DFT results

## SiCN (Pbcn)
r2SCAN+rVV10 results
computed Kane energy of the transition across the least direct gap: 2.40 eV

## chalcopyrite CdSnP2 (I-42d)
r2SCAN+rVV10 results
computed Kane energy of the transition across the least direct gap: 3.89 eV
computed height of the onset of absorption above the band gap: 0.16 eV